Calculated properties

We ran r2SCAN + harmonic transition-state theory on an O vacancy close to the o-HfO2(100)/a-SiO2 heterointerface (1.9 Å into the amorphous SiO2 from interface 1, total charge 0, reaction: Si-Si + H2O → Si-OH + H-Si) (remark: one path at one site in one model; the bonds that change differ from those named; only H's modes are counted; no tunnelling; not checked against measurements) and found that its kinetic isotope effect on the forward rate, hydrogen over deuterium (at 125 °C) is 3.6, its kinetic isotope effect on the forward rate, hydrogen over deuterium (at 400 °C) is 2.3, its kinetic isotope effect on the reverse rate, hydrogen over deuterium (at 125 °C) is 2.0 and its kinetic isotope effect on the reverse rate, hydrogen over deuterium (at 400 °C) is 1.7.